At the DD-r2SCAN level, W on the Zr site (W$_\text{Zr}$) in monoclinic ZrO$_2$ (net spin 1 μB at charge +1 and 2 μB at charge 0) (remark: from an extrapolated curve; such barriers missed their lab check, and real ones can be far lower) shows a classical electron trapping barrier from configuration-coordinate potential energy curves, defect charge +1 before capture of 0.39 eV.